Relaxed structures from a DFT study of interstitial Pd in GaAl7N8 (Cm)

They can include metastable forms and reference structures, such as a clean host or a free molecule. Learned potentials proposed many of the starting structures, and made any amorphous part.

A periodic cell (Al56Ga8N64Pd, charge +3, atomic moments summing to 0.9 μB), relaxed in r2SCAN:
129
Lattice="-10.0192 -6.2314 0.0014 10.0192 -6.2314 -0.0014 -0.0004 -6.2314 10.7936" pbc="T T T"
N -1.931 -9.347 0
Ga 4.967 -9.347 0.002
N -1.986 -6.247 0
N 8.032 -6.215 -0.001
N -2.163 -3.115 0.096
Al -2.534 -10.882 0.906
N 0.591 -10.875 0.926
Al 2.488 -10.891 0.908
N -4.456 -7.764 0.921
Al -2.534 -7.812 0.905
N 0.591 -7.821 0.925
Al 2.489 -7.803 0.907
N 5.529 -7.733 0.937
Al 7.361 -7.691 0.896
Al -2.659 -4.771 0.894
N -4.491 -4.729 0.937
N 0.669 -4.705 0.937
N 5.563 -4.698 0.92
N 0.665 -1.531 0.936
Al -7.405 -7.698 0.959
Al 2.616 -4.766 0.958
Pd -0.743 -3.116 1.563
Al -4.996 -10.91 2.727
N -1.918 -10.897 2.697
Al -0.015 -10.86 2.702
N 3.092 -10.898 2.702
Al 4.972 -10.906 2.717
N -6.908 -7.768 2.735
Al -4.996 -7.784 2.727
N -1.917 -7.797 2.696
Al -0.014 -7.835 2.702
N 3.092 -7.797 2.702
Al 4.972 -7.787 2.718
N 8.13 -7.78 2.689
N -1.887 -4.679 2.687
N 3.112 -4.695 2.734
Al 0.096 -13.818 2.807
Al 0.1 -4.876 2.805
N 0.578 -3.116 3.459
Al -2.509 -12.42 3.625
Al 2.533 -12.419 3.631
Al -7.468 -9.347 3.591
N -4.426 -9.346 3.606
Al -2.521 -9.347 3.611
N 0.613 -9.347 3.573
Al 2.502 -9.347 3.608
N 5.585 -9.347 3.594
Al 7.446 -9.346 3.647
Al -2.507 -6.273 3.623
Al 2.534 -6.275 3.631
N -4.386 -6.22 3.566
N 5.632 -6.242 3.566
N 0.632 -12.355 3.664
N 0.633 -6.339 3.663
Ga -5.004 -12.457 5.418
N -1.9 -12.457 5.402
N 3.069 -12.468 5.407
Ga 5.015 -12.467 5.416
Al -0.001 -12.432 5.443
N -6.936 -9.347 5.386
Al -5.011 -9.347 5.41
N -1.954 -9.347 5.402
Ga -0.002 -9.347 5.411
N 3.105 -9.347 5.401
Al 5.004 -9.347 5.407
N 8.058 -9.347 5.395
Ga 9.985 -9.347 5.413
Al 0 -6.262 5.442
N -1.899 -6.237 5.401
N 3.069 -6.225 5.407
Al -2.503 -14.01 6.307
N 0.607 -13.992 6.299
Al 2.508 -14.025 6.304
Al -7.511 -10.9 6.305
N -4.394 -10.865 6.331
Al -2.503 -10.896 6.317
N 0.626 -10.928 6.335
Al 2.515 -10.91 6.289
N 5.636 -10.87 6.309
Al 7.516 -10.915 6.305
N -4.394 -7.827 6.33
Al -2.503 -7.797 6.316
N 0.626 -7.766 6.335
Al 2.515 -7.784 6.289
N 5.636 -7.823 6.309
N 0.607 -4.702 6.299
Al -4.981 -13.999 8.08
N -1.909 -14.018 8.097
Al -0.009 -14.027 8.091
N 3.107 -14.036 8.095
N -6.912 -10.89 8.096
Al -5.012 -10.895 8.105
N -1.882 -10.902 8.115
Al 0.008 -10.913 8.093
N 3.149 -10.939 8.069
Al 5.038 -10.927 8.079
N 8.111 -10.909 8.095
Al 10.01 -10.899 8.089
Al -5.012 -7.799 8.105
N -1.882 -7.792 8.114
Al 0.008 -7.782 8.093
N 3.149 -7.755 8.07
Al 2.618 -9.347 8.819
N 0.694 -9.348 8.896
Al -2.502 -15.579 8.989
N 0.574 -15.579 8.99
Al 2.477 -15.579 8.986
N -4.416 -12.454 8.997
Al -2.52 -12.462 8.98
N 0.619 -12.466 8.952
Al 2.516 -12.478 8.974
N 5.603 -12.472 8.995
Al 7.5 -12.464 8.979
Al -7.504 -12.448 8.975
N -4.372 -9.347 8.983
Al -2.472 -9.347 8.99
N 5.598 -9.347 8.954
N 0.619 -6.228 8.952
Al 0.913 -9.35 10.668
Al -0.017 -15.579 10.786
N 3.023 -15.579 10.787
Al -5.038 -12.465 10.771
Ga -0.043 -12.503 10.76
N 3.088 -12.484 10.779
Al 4.982 -12.461 10.77
N -6.932 -12.443 10.781
Ga 9.976 -12.424 10.758
N 2.887 -9.348 10.775
Ga 5 -9.347 10.776

A periodic cell (Al56Ga8N64Pd, charge +3, atomic moments summing to 0.9 μB), relaxed in r2SCAN:
129
Lattice="-10.0192 -6.2314 0.0014 10.0192 -6.2314 -0.0014 -0.0004 -6.2314 10.7936" pbc="T T T"
N 2.987 -9.357 -0.001
N -6.971 -6.234 0.011
N -1.976 -6.246 0.001
N 8.071 -6.241 0.004
N 3.053 -3.136 0.002
Al 7.563 -7.993 0.813
N 0.424 -10.852 0.922
Al 2.468 -10.911 0.905
Al -1.571 -10.778 0.877
Al -7.499 -7.818 0.92
N -4.412 -7.766 0.926
Al -2.518 -7.783 0.914
Al 2.476 -7.781 0.921
N 5.602 -7.784 0.892
N 5.282 -4.769 0.943
N -4.433 -4.713 0.923
Al -2.531 -4.721 0.908
N 0.603 -4.651 0.935
Al 2.489 -4.693 0.911
N 0.607 -1.631 0.935
N 0.611 -7.78 0.953
Pd 6.758 -5.976 1.667
Al 0.006 -14.017 2.708
N 3.043 -10.904 2.694
Al 4.97 -10.914 2.699
N -6.928 -7.794 2.711
Al -5.026 -7.78 2.707
N -1.923 -7.788 2.705
Al -0.028 -7.774 2.718
N 3.092 -7.769 2.705
Al 4.952 -7.829 2.709
N 8.077 -7.738 2.67
N -1.929 -4.655 2.695
Al -0.023 -4.669 2.706
N 2.997 -4.667 2.741
N -1.803 -10.877 2.79
Al 0.128 -10.894 2.836
Al -5.186 -10.823 2.773
N 5.665 -6.192 3.497
N 0.594 -12.487 3.633
Al 2.509 -12.479 3.616
Al 7.462 -9.364 3.603
Al -7.567 -9.327 3.625
N -4.436 -9.34 3.604
Al -2.541 -9.307 3.62
N 0.634 -9.307 3.593
Al 2.52 -9.326 3.622
N 5.567 -9.348 3.593
N -4.416 -6.223 3.561
Al -2.515 -6.22 3.606
N 0.548 -6.226 3.611
Al 2.433 -6.233 3.61
N 0.562 -3.1 3.569
Al -2.374 -12.459 3.811
N 3.042 -12.459 5.406
Ga 4.994 -12.455 5.404
N -6.928 -9.346 5.4
Al -5.026 -9.331 5.408
N -1.967 -9.34 5.408
Ga -0.014 -9.329 5.426
N 3.103 -9.339 5.406
Al 4.998 -9.348 5.407
N 8.035 -9.332 5.389
Ga 9.988 -9.345 5.409
N -1.929 -6.223 5.404
Al -0.028 -6.226 5.406
N 3.05 -6.232 5.387
N -1.86 -12.464 5.519
Al 0.049 -12.465 5.458
Ga -5.045 -12.447 5.459
Al -2.511 -14.034 6.346
N 0.618 -14.001 6.327
Al 2.506 -14.026 6.307
Al -7.532 -10.895 6.298
N -4.397 -10.866 6.312
Al -2.504 -10.883 6.34
N 0.617 -10.918 6.331
Al 2.508 -10.893 6.311
N 5.611 -10.865 6.323
Al 7.499 -10.903 6.304
N -4.405 -7.817 6.318
Al -2.517 -7.773 6.311
Al 2.494 -7.795 6.31
N 5.619 -7.807 6.305
N 0.604 -7.741 6.327
N 0.598 -4.705 6.315
N -1.91 -14.023 8.112
Al -0.016 -14.01 8.081
N 3.107 -14.021 8.095
N -6.913 -10.909 8.088
Al -5.02 -10.912 8.094
N -1.911 -10.912 8.108
Al -0.012 -10.901 8.101
N 3.1 -10.907 8.103
Al 4.992 -10.9 8.092
N 8.113 -10.906 8.104
Al 10.009 -10.9 8.081
Al -5.024 -7.794 8.081
N -1.916 -7.78 8.119
Al -0.013 -7.797 8.089
N 3.11 -7.8 8.098
Al 5.004 -7.794 8.101
N 0.613 -15.57 8.947
N 0.619 -6.231 8.938
Al -2.492 -15.577 8.989
Al 2.502 -15.577 8.953
Al -7.489 -12.469 8.974
N -4.438 -12.466 8.998
Al -2.526 -12.468 8.997
N 0.586 -12.463 8.952
Al 2.467 -12.468 8.963
N 5.58 -12.467 8.986
Al 7.465 -12.447 8.963
Al -2.508 -9.366 8.966
Al 2.494 -9.355 8.985
N 5.639 -9.353 8.957
N -4.407 -9.35 8.954
N 0.592 -9.343 8.992
Al 0.104 -15.423 10.703
Al 4.849 -12.514 10.693
N -1.879 -9.449 10.748
Ga 0.117 -6.338 10.744
Ga -5.001 -15.569 10.775
N -1.817 -15.491 10.754
Al -5.035 -12.475 10.791
N 3.008 -12.494 10.768
Ga -0.026 -12.443 10.791
Ga -5.073 -9.409 10.755
Al 0.027 -9.399 10.777

A periodic cell (Al28Ga4N32Pd, charge +4), relaxed in HSE06 with forces of up to 0.23 eV/Å left:
65
Lattice="-5.0094 -6.2314 -5.3961 5.0094 -6.2314 5.3961 -5.0098 -6.2314 5.3975" pbc="T T T"
Al -4.879 -7.614 -2.582
N -4.465 -9.375 -1.952
Al -2.497 -9.375 -1.823
Al -2.488 -6.199 -1.801
Al -2.459 -3.144 -1.82
N -4.384 -6.142 -1.743
N -6.996 -9.375 -0.021
Ga -5.073 -9.375 -0.005
N -1.944 -9.375 -0.036
Al -0.034 -9.375 -0.002
Ga -0.054 -6.279 -0.042
N -1.978 -6.243 -0.015
N -2.151 -3.144 0.099
N -4.416 -10.964 0.849
Al -2.524 -10.931 0.844
N -4.416 -7.787 0.85
Al -2.524 -7.819 0.844
Al -7.542 -10.919 0.895
N 0.593 -10.917 0.894
N 0.593 -7.833 0.894
Al -2.704 -4.787 0.855
N 0.573 -4.65 0.925
N 0.574 -1.637 0.925
Pd -0.744 -3.143 1.596
N -1.864 -14.119 2.612
N -1.87 -10.971 2.628
Al -5.008 -10.939 2.634
Al -5.008 -7.812 2.635
N -1.871 -7.78 2.628
N -1.864 -4.631 2.612
N -6.968 -14.024 2.72
Al -5.067 -14.046 2.731
N -6.898 -10.918 2.679
Al 0.018 -10.903 2.667
Al 0.017 -7.847 2.667
Al 0.131 -4.905 2.814
N -4.323 -9.375 3.426
Al -2.41 -9.375 3.375
N -4.39 -12.488 3.533
N -4.39 -6.262 3.533
N -4.468 -15.607 3.589
Al -2.608 -15.606 3.643
Al -2.512 -12.453 3.569
N 0.615 -9.375 3.569
Al -2.512 -6.297 3.569
Al 2.521 -6.32 3.595
N 0.626 -6.377 3.653
Al -4.125 -9.375 5.192
N -2.155 -9.375 5.333
N -1.952 -12.515 5.356
Al -0.055 -12.495 5.401
Ga -0.04 -9.375 5.366
Al -0.055 -6.255 5.401
N 3.031 -6.275 5.381
N -1.952 -6.236 5.356
Ga 4.955 -6.24 5.354
Al -2.532 -14.063 6.291
Al -2.407 -11 6.33
N 0.448 -10.964 6.33
N 0.448 -7.786 6.329
Al -2.407 -7.75 6.33
Al 2.306 -7.732 6.252
N -1.889 -14.064 8.075
N -1.959 -10.958 8.116
Al -0.058 -10.935 8.127

A periodic cell (Al28Ga4N32Pd, charge +3, net moment 1 μB), relaxed in HSE06 with forces of up to 0.12 eV/Å left:
65
Lattice="-5.0094 -6.2314 -5.3961 5.0094 -6.2314 5.3961 -5.0098 -6.2314 5.3975" pbc="T T T"
Al -4.866 -7.692 -2.554
N -4.371 -9.363 -1.805
Al -2.471 -9.363 -1.77
Al -2.488 -6.194 -1.795
N -4.386 -6.166 -1.749
Al -5.053 -12.463 0.009
N -6.974 -9.363 -0.015
Ga -5.034 -9.363 0.032
N -1.901 -9.363 0.01
Al -0.005 -9.363 0.015
N -1.967 -6.227 -0.008
Ga -0.035 -6.249 -0.019
N -2.329 -3.131 -0.005
Al -2.704 -4.758 0.846
N -4.402 -10.962 0.89
Al -7.527 -10.909 0.893
Al -2.512 -10.926 0.863
N 0.609 -10.912 0.901
N -4.402 -7.764 0.89
Al -2.512 -7.8 0.863
N 0.61 -7.814 0.901
N 0.616 -4.643 0.941
N 0.614 -1.621 0.941
Pd -0.772 -3.132 1.494
N -1.864 -14.1 2.62
N -1.871 -10.968 2.641
N -1.871 -7.757 2.641
N -1.864 -4.624 2.618
N -6.946 -14.017 2.738
Al -5.052 -14.032 2.745
N -6.899 -10.91 2.678
Al -5.004 -10.926 2.663
Al 0.01 -10.921 2.665
Al -5.003 -7.799 2.663
Al 0.01 -7.805 2.665
Al 0.146 -4.802 2.842
N -4.307 -9.363 3.448
Al -2.385 -9.363 3.389
N 0.558 -9.363 3.529
Al 2.49 -9.363 3.54
N -4.445 -15.594 3.601
Al -2.573 -15.594 3.634
N -4.384 -12.475 3.553
Al -2.501 -12.465 3.566
N -4.384 -6.25 3.553
Al -2.5 -6.261 3.566
N 0.623 -6.328 3.647
Al 2.522 -6.3 3.601
Al -4.087 -9.364 5.216
N -2.129 -9.363 5.343
N -1.936 -12.506 5.359
Al -0.044 -12.495 5.405
Ga 0.003 -9.363 5.363
N 3.042 -6.267 5.388
N -1.937 -6.22 5.359
Ga 4.974 -6.245 5.377
Al 2.306 -7.736 6.243
Al -2.518 -14.048 6.29
Al -2.385 -10.99 6.343
N 0.441 -10.962 6.339
N 0.442 -7.764 6.339
Al -2.386 -7.736 6.343
N -1.89 -14.047 8.074
N -1.937 -10.94 8.135
Al -0.043 -10.925 8.141

A periodic cell (Al28Ga4N32Pd, charge +2, net moment 2 μB), relaxed in HSE06:
65
Lattice="-5.0094 -6.2314 -5.3961 5.0094 -6.2314 5.3961 -5.0098 -6.2314 5.3975" pbc="T T T"
Al -4.916 -7.697 -2.607
N -4.396 -9.363 -1.845
Al -2.489 -9.363 -1.785
N -4.389 -6.183 -1.763
Al -2.491 -6.203 -1.793
Al -5.046 -12.45 -0.001
N -6.971 -9.363 -0.015
Ga -5.031 -9.363 0.008
N -1.908 -9.363 0.001
Al -0.006 -9.362 0.006
Al -5.046 -6.276 -0.001
N -1.965 -6.228 -0.002
Ga -0.02 -6.243 -0.015
N -2.375 -3.131 -0.003
N -4.4 -10.951 0.894
Al -7.527 -10.906 0.891
Al -2.509 -10.924 0.868
N 0.607 -10.9 0.898
N -4.399 -7.775 0.894
Al -2.509 -7.802 0.868
N 0.608 -7.826 0.898
Al -2.703 -4.765 0.875
N 0.696 -4.703 0.933
N 0.696 -1.56 0.933
Pd -0.811 -3.131 1.38
N -1.875 -10.962 2.647
N -1.874 -7.764 2.647
N -6.928 -14.018 2.747
N -1.909 -14.043 2.664
N -6.905 -10.907 2.682
Al -5.005 -10.917 2.673
Al 0.006 -10.925 2.664
Al -5.005 -7.809 2.673
Al 0.007 -7.801 2.664
N -1.908 -4.683 2.664
Al -5.043 -14.028 2.75
Al 0.093 -4.797 2.789
Al -2.38 -9.363 3.408
N -4.303 -9.363 3.475
N 0.545 -9.363 3.524
Al 2.473 -9.363 3.55
N -4.435 -15.594 3.598
Al -2.552 -15.594 3.616
N -4.396 -12.464 3.555
Al -2.51 -12.466 3.577
N -4.396 -6.261 3.555
Al -2.51 -6.26 3.577
N 0.619 -6.311 3.633
Al 2.518 -6.291 3.603
Al -4.064 -9.363 5.257
N -1.917 -12.517 5.364
N -2.106 -9.363 5.354
Ga 0.023 -9.363 5.371
N 3.043 -6.266 5.394
Ga 4.989 -6.251 5.382
N -1.918 -6.208 5.364
Al -2.517 -14.051 6.287
Al -2.374 -11.009 6.348
N 0.439 -10.976 6.339
N 0.439 -7.75 6.34
Al -2.374 -7.717 6.347
Al 2.306 -7.729 6.271
N -1.896 -14.05 8.078
N -1.919 -10.939 8.144
Al -0.033 -10.929 8.146

A periodic cell (Al28Ga4N32Pd, charge +1, net moment 1 μB), relaxed in HSE06:
65
Lattice="-5.0094 -6.2314 -5.3961 5.0094 -6.2314 5.3961 -5.0098 -6.2314 5.3975" pbc="T T T"
Al -5.04 -7.759 -2.705
N -4.432 -9.33 -1.832
Al -2.471 -9.331 -1.849
N -4.473 -6.191 -1.812
Al -2.535 -6.218 -1.809
Al -2.517 -3.14 -1.754
Ga -5.288 -9.473 -0.056
Ga -0.038 -12.455 -0.004
N -6.937 -12.432 0.013
Al -5.037 -12.437 0.022
N -1.978 -12.418 0.02
N -7.204 -9.382 -0.047
N -1.754 -9.344 -0.049
N -1.882 -6.218 -0.003
N -1.927 -3.112 0.028
Al -0.031 -3.069 0.003
Pd -3.4 -7.947 0.113
Al -7.582 -10.936 0.932
N -4.432 -10.888 0.905
N 0.577 -10.894 0.93
Al -2.514 -10.836 0.889
N 0.48 -7.782 0.948
N -5.237 -7.718 0.921
Al -2.531 -4.683 0.902
N 0.576 -4.576 0.932
N 0.585 -1.56 0.92
Al -1.429 -7.757 1.057
N -6.938 -13.99 2.672
Al -5.048 -13.996 2.656
N -1.926 -13.995 2.687
N -6.93 -10.891 2.703
Al -5.038 -10.851 2.679
Al -0.046 -10.873 2.688
N -1.939 -10.837 2.674
N -1.93 -4.669 2.688
Al -0.04 -4.653 2.694
Al -5.153 -7.758 2.758
N -1.728 -7.763 2.842
Al 0.215 -7.765 2.885
N -4.439 -15.563 3.502
Al -2.566 -15.563 3.51
N -4.419 -12.431 3.477
Al -2.539 -12.413 3.513
N 0.626 -9.395 3.61
N -4.449 -9.298 3.589
Al -2.526 -9.296 3.592
N -4.408 -6.231 3.551
Al -2.496 -6.221 3.603
Al 2.471 -6.159 3.635
N 0.598 -6.136 3.647
Al -4.817 -15.629 5.317
Ga -4.854 -12.342 5.31
N -2.105 -12.341 5.325
Al -0.205 -12.347 5.338
N -1.986 -9.306 5.398
Ga -0.043 -9.334 5.415
Al -2.289 -13.963 6.306
N 0.577 -10.944 6.291
Al -2.56 -10.828 6.302
Al -2.535 -7.753 6.286
Al 2.484 -7.768 6.286
N 0.592 -7.739 6.291
N -1.915 -10.893 8.075
Al -0.019 -10.917 8.064
N -2.075 -13.994 8.2

A periodic cell (Al28Ga4N32Pd), relaxed in HSE06:
65
Lattice="-5.0094 -6.2314 -5.3961 5.0094 -6.2314 5.3961 -5.0098 -6.2314 5.3975" pbc="T T T"
Al -5.02 -7.735 -2.763
N -4.574 -9.345 -1.952
Al -2.687 -9.379 -1.924
Al -7.344 -9.328 -1.919
N -4.422 -6.226 -1.804
Al -2.528 -6.244 -1.803
Pd -0.884 -8.74 -0.607
N -1.962 -12.419 -0.009
N -7.053 -9.359 0.009
N -2.7 -9.36 0.021
Ga -4.815 -9.34 -0.01
N -1.992 -6.225 0.004
N -1.91 -3.101 -0.003
Al -2.63 -10.932 0.918
Al -2.664 -7.743 0.936
Al -2.524 -4.652 0.878
N 0.597 -4.654 0.866
N 0.589 -1.577 0.862
Al -7.279 -11.044 0.977
N -4.568 -11.01 0.953
N 0.827 -10.997 0.999
N 0.811 -7.757 0.978
N -4.579 -7.668 0.961
N -6.968 -13.997 2.615
N -1.881 -13.961 2.644
N -1.896 -4.703 2.647
Al -0.028 -4.716 2.628
Al -4.991 -14 2.656
N -1.892 -10.888 2.653
Al 0.021 -10.9 2.676
N -1.908 -7.779 2.663
Al 0.013 -7.792 2.662
N -6.878 -10.909 2.782
Al -5.01 -10.903 2.752
Al -5.024 -7.754 2.759
N -4.227 -15.563 3.507
N -4.369 -12.458 3.547
Al -2.501 -9.338 3.55
N 0.613 -9.342 3.541
Al -2.483 -12.44 3.564
N -4.401 -9.33 3.582
Al 2.507 -9.339 3.604
N -4.392 -6.186 3.563
Al -2.499 -6.224 3.565
N 0.592 -6.226 3.571
Al 2.487 -6.203 3.588
N -1.888 -12.405 5.343
N -1.878 -6.289 5.33
Al -0.006 -6.277 5.35
Ga -5.011 -18.64 5.39
Ga -5.009 -12.511 5.379
Al -0.014 -12.395 5.373
Al -5.018 -9.346 5.376
N -1.965 -9.346 5.351
Ga -0.019 -9.338 5.373
Al -3.97 -15.662 5.498
Al -2.525 -10.895 6.249
Al -2.536 -7.794 6.233
N 0.599 -10.901 6.308
N 0.622 -7.764 6.28
Al 2.51 -7.77 6.265
Al -2.303 -13.906 6.355
N -1.934 -10.906 8.042
Al -0.002 -10.86 8.1
N -1.882 -14.001 8.168

A periodic cell (Al28Ga4N32Pd, charge -1, net moment 1 μB), relaxed in HSE06 with forces of up to 0.15 eV/Å left:
65
Lattice="-5.0094 -6.2314 -5.3961 5.0094 -6.2314 5.3961 -5.0098 -6.2314 5.3975" pbc="T T T"
Al -4.964 -7.779 -2.687
Al -2.395 -3.137 -1.897
Al -2.468 -9.352 -1.809
Al -7.508 -9.34 -1.793
N -4.361 -9.331 -1.846
N -4.406 -6.215 -1.807
Al -2.508 -6.21 -1.809
Al -5.007 -12.343 0.012
N -6.957 -9.349 0.004
Ga -5.013 -9.311 -0.026
N -1.874 -9.339 -0.009
Al -5.005 -6.254 -0.013
N -1.965 -6.22 -0.015
N -1.834 -3.122 -0.009
N 0.62 -7.76 0.824
Al -7.512 -10.908 0.904
Al -2.484 -10.898 0.878
N 0.629 -10.918 0.86
N -4.368 -10.836 0.888
N -4.38 -7.765 0.884
Al -2.503 -7.787 0.87
Al -2.49 -4.653 0.893
N 0.555 -4.65 0.922
N 0.613 -1.58 0.926
N -4.205 -13.586 1.155
Al 0.008 -10.928 2.638
Al -0.011 -7.759 2.564
N -6.934 -13.999 2.721
Al -5.012 -14.028 2.726
N -1.831 -14.029 2.745
N -6.835 -10.948 2.666
Al -4.953 -10.919 2.67
N -1.895 -10.917 2.678
Al -4.963 -7.783 2.665
N -1.901 -7.791 2.663
N -1.898 -4.655 2.705
Al -0.013 -4.625 2.686
N 0.777 -9.373 3.08
N 0.608 -6.149 3.53
N -4.381 -15.59 3.639
Al -2.492 -12.469 3.588
N -4.375 -12.442 3.587
Al -2.489 -9.358 3.566
N -4.4 -9.344 3.559
N -4.338 -6.271 3.571
Al -2.456 -6.234 3.584
Al 2.511 -6.244 3.585
Pd 0.797 -8.282 4.75
Al -4.976 -15.58 5.413
N -1.902 -12.467 5.392
Ga -5.045 -12.431 5.357
N -2.164 -9.417 5.407
Al -4.949 -9.345 5.375
Ga -4.978 -6.248 5.368
N -1.894 -6.229 5.394
N 3.122 -6.2 5.364
Ga -0.375 -9.554 6.102
Al -2.503 -14.02 6.291
Al -2.607 -10.986 6.324
Al -2.511 -7.78 6.309
Al 2.622 -7.735 6.343
N 0.66 -11.117 6.414
N -1.833 -13.99 8.057
N -1.892 -10.926 8.096
Al 0.031 -10.944 8.174

A periodic cell (Al28Ga4N32Pd, charge -2), relaxed in HSE06:
65
Lattice="-5.0094 -6.2314 -5.3961 5.0094 -6.2314 5.3961 -5.0098 -6.2314 5.3975" pbc="T T T"
Al -4.958 -7.774 -2.692
N -4.381 -9.332 -1.852
Al -2.413 -3.131 -1.889
Al -2.488 -9.351 -1.812
N -4.439 -6.204 -1.806
Al -2.543 -6.195 -1.791
Al -5.004 -12.35 0.002
N -6.976 -9.353 0.006
Ga -5.037 -9.296 -0.035
N -1.898 -9.345 -0.005
Al 0.012 -9.347 0.025
N -1.987 -6.215 -0.003
Ga -0.062 -6.22 -0.045
N -1.824 -3.124 -0.011
Al -7.523 -10.918 0.904
Al -2.521 -10.923 0.864
N 0.619 -10.913 0.874
N -4.403 -10.812 0.872
N -4.403 -7.754 0.873
Al -2.524 -7.785 0.868
N 0.59 -7.768 0.858
N 0.526 -4.667 0.918
Al -2.526 -4.645 0.889
N 0.606 -1.576 0.916
N -4.1 -13.447 1.179
Al -5.056 -14.093 2.623
Al -0.023 -10.925 2.645
Al -0.023 -7.764 2.616
N -6.865 -10.943 2.669
Al -4.982 -10.94 2.657
N -1.927 -10.933 2.658
Al -4.989 -7.773 2.651
N -1.922 -7.799 2.664
N -1.922 -4.654 2.704
Al -0.039 -4.62 2.677
N -7.006 -13.971 2.757
N -1.82 -14.041 2.751
N 0.742 -9.381 3.133
Al -2.533 -9.375 3.541
N -4.442 -9.345 3.524
N -4.352 -6.257 3.548
N 0.58 -6.133 3.524
Al -2.516 -15.571 3.606
N -4.421 -12.465 3.583
Al -2.542 -12.49 3.561
Al 2.482 -6.252 3.582
Al -2.473 -6.237 3.58
N -4.383 -15.59 3.672
Pd 0.822 -8.315 4.825
N 3.148 -6.187 5.333
N -1.939 -12.486 5.375
Al -0.029 -12.471 5.376
N -2.255 -9.455 5.356
Al -4.931 -9.352 5.361
Ga -4.965 -6.238 5.352
N -1.904 -6.241 5.394
Ga -0.473 -9.506 6.2
Al -2.534 -14.026 6.286
Al -2.639 -11.004 6.305
Al -2.497 -7.816 6.314
Al 2.659 -7.711 6.34
N 0.632 -11.114 6.386
N -1.859 -13.991 8.045
N -1.933 -10.937 8.091
Al 0.007 -10.907 8.147

A periodic cell (Al28Ga4N32Pd, charge -4), relaxed in HSE06 with forces of up to 0.24 eV/Å left:
65
Lattice="-5.0094 -6.2314 -5.3961 5.0094 -6.2314 5.3961 -5.0098 -6.2314 5.3975" pbc="T T T"
Al -4.969 -7.829 -2.767
N -4.477 -6.232 -1.951
Al -2.561 -6.23 -1.855
Al -2.513 -9.338 -1.791
N -4.387 -9.291 -1.731
N -6.948 -12.464 0.01
N -1.991 -12.464 0.041
N -6.929 -9.366 -0.046
N -1.971 -9.368 0.026
Al -0.052 -9.176 -0.04
Al -4.719 -6.233 0.007
N -2.723 -6.233 0.011
Al -0.052 -3.284 -0.04
N -1.97 -3.098 0.026
Al -5.039 -12.464 0.126
Ga -5.021 -9.358 0.051
Al -7.598 -10.868 0.847
N 0.549 -10.871 0.823
N 0.551 -1.595 0.824
Al -2.56 -7.806 0.907
Al -2.562 -4.659 0.907
N -4.444 -10.907 0.953
Al -2.554 -10.915 0.952
N -4.479 -7.845 1.025
N 0.861 -8.254 1.229
Pd 0.783 -6.236 1.199
N 0.855 -4.218 1.224
N -6.996 -14.059 2.61
N -6.999 -10.866 2.608
Al 0.039 -10.867 2.629
N -1.822 -14.087 2.68
N -1.823 -10.843 2.681
N -1.891 -7.795 2.707
N -1.891 -4.671 2.706
Al -5.028 -14 2.794
Al -5.031 -10.932 2.797
Al 0.006 -7.866 2.815
Al -4.989 -7.794 2.776
Al 0.006 -4.6 2.814
N -4.045 -12.466 3.117
N -4.372 -15.595 3.594
Al -2.502 -15.566 3.585
Al -2.307 -12.465 3.576
Al -2.503 -9.363 3.585
Al 2.495 -9.357 3.604
N -4.373 -9.335 3.594
N -4.355 -6.233 3.58
Al -2.47 -6.233 3.596
Al 2.477 -6.232 3.636
N 0.621 -9.406 3.668
N 0.573 -6.233 3.756
Ga -5.409 -12.469 4.704
N -1.715 -12.464 5.393
N -1.922 -9.331 5.351
Ga -0.013 -9.34 5.449
Ga 4.964 -6.233 5.393
Al -2.586 -7.827 6.244
Al -2.353 -14.057 6.346
Al -2.356 -10.873 6.346
N 0.567 -7.79 6.348
Al 2.456 -7.782 6.348
N 0.53 -10.852 6.423
N -1.842 -14.012 8.205
N -1.844 -10.915 8.204
Al 0.02 -10.903 8.173

A periodic cell (Al28Ga4N32Pd, charge -3, net moment 1 μB), relaxed in HSE06 with forces of up to 0.26 eV/Å left:
65
Lattice="-5.0094 -6.2314 -5.3961 5.0094 -6.2314 5.3961 -5.0098 -6.2314 5.3975" pbc="T T T"
Al -4.975 -7.815 -2.746
N -4.469 -6.233 -1.925
Al -2.501 -9.335 -1.789
Al -2.551 -6.233 -1.823
Al -2.501 -3.131 -1.789
N -4.377 -9.285 -1.74
N -6.932 -12.464 0.013
N -1.983 -12.464 0.03
N -6.944 -9.366 -0.035
Ga -5.031 -9.348 0.036
N -1.938 -9.347 0.024
Al -0.027 -9.294 -0.003
Al -4.727 -6.233 0.02
N -2.717 -6.233 0.047
Al -0.027 -3.172 -0.003
N -1.939 -3.119 0.024
Al -5.027 -12.464 0.087
Al -7.569 -10.884 0.864
N -4.417 -10.908 0.914
Al -2.53 -10.907 0.936
N 0.575 -10.897 0.851
Al -2.575 -7.811 0.937
Al -2.576 -4.655 0.937
N 0.575 -1.57 0.851
N -4.479 -7.852 1.032
N 0.813 -8.236 1.19
Pd 0.732 -6.233 1.206
N 0.813 -4.231 1.19
N -6.965 -14.055 2.627
N -6.965 -10.874 2.626
N -1.834 -14.081 2.681
Al -5.014 -14.02 2.709
Al -5.014 -10.909 2.708
Al 0.035 -10.883 2.651
N -1.834 -10.847 2.681
N -1.904 -7.803 2.724
N -1.904 -4.663 2.724
Al -0.007 -7.88 2.811
Al -5.007 -7.799 2.775
Al -0.007 -4.586 2.811
N -4.076 -12.464 3.134
N -4.398 -15.574 3.612
Al -2.513 -15.561 3.595
Al -2.315 -12.464 3.579
N -4.398 -9.355 3.611
Al -2.513 -9.367 3.596
N -4.362 -6.233 3.576
Al -2.472 -6.233 3.604
Al 2.473 -6.233 3.626
N 0.632 -9.413 3.656
N 0.573 -6.233 3.721
Ga -5.358 -12.463 4.675
N -1.734 -12.464 5.394
N -1.934 -9.331 5.361
Ga -0.022 -9.35 5.432
Ga 4.97 -6.233 5.389
Al -2.38 -14.049 6.342
Al -2.38 -10.88 6.342
Al -2.56 -7.813 6.26
N 0.592 -7.789 6.31
Al 2.479 -7.79 6.332
N 0.53 -10.846 6.428
N -1.862 -14.015 8.195
N -1.862 -10.913 8.195
Al 0.002 -10.899 8.171
